Simulation summary

Within hybrid DFT (HSE06), the Li(Cu) defect in L12 Cu₃Pt (1 in 24) is found to have an average DOS within approximately ±0.4 eV of the Fermi level of 0.263 states/eV per atom.
Within r2SCAN+rVV10, the (110) surface of Zr2Ni2In in Cmmm (3.8 Å film) is found to have a surface energy per unit area of 2.2 J m-2.
The (110) facet of Ag₃RbTe₂ in C2/m, monoclinic (4.3 Å film) was studied in rev-vdW-DF2, where its CBM depth below vacuum equals 2.7 eV.
The Cl(B) defect in AlB2-type ScB₂ (1 in 16) was studied in DFT (r2SCAN), where its cell length a equals 3.184 Å, its unit-cell edge length c equals 3.575 Å, its average of the 3 shortest interatomic distances from the doping site equals 2.254 Å and its volume change per atom equals 4.074 %.
GaCoIrSc in F-43m, cubic was studied in DFT (r2SCAN), where its heat of formation equals -0.6 eV per atom.
The (101) facet of Zn₂RuSc₂ in I4/mmm, tetragonal (6.3 Å film) was studied in DFT (r2SCAN), where its average nearest-neighbor distance equals 2.571 Å, its z_max − z_min of the slab's atomic positions equals 5.155 Å and its minimum nearest-neighbour distance equals 2.476 Å.
Ru substituting for Si in B20 NiSi in P213 (1 in 16) was studied in mBEEF (remark: doubtful: it includes the strain energy of another functional's geometry), where its ΔE_sub equals -1.2 eV.
The (0001) facet of Mo₄W₈V in R-3m, rhombohedral (11.7 Å film) was studied in DFT (r2SCAN), where its average DOS within approximately ±0.2 eV of the Fermi level equals 0.661 states/eV per atom.
The Ag(In) defect in corundum-type In₂S₃ (1 in 16) was studied in r2SCAN+D3(BJ), where its calculated width of the largest electronic gap close to E_F equals 0.524 eV and its calculated gap between the highest occupied and lowest unoccupied levels equals 0.291 eV. In the lab, undoped In2S3 (β, I41/amd) shows a band gap of 2.0 eV.
SnHfS₄ in C2/c, monoclinic was studied in DFT (LDA), where its hole conductivity effective mass (directional harmonic mean) equals 0.977 m_0.
Within hybrid DFT (HSE06), breyite (CaSiO₃) is found to have a calculated width of the largest electronic gap close to E_F of 6.558 eV and a calculated gap between the highest occupied and lowest unoccupied levels of 6.558 eV.
Within DFT (r2SCAN), Ti₂Hf₄Si₃Ge in Cm, monoclinic is found to have a volume per atom of 18 Å3/atom.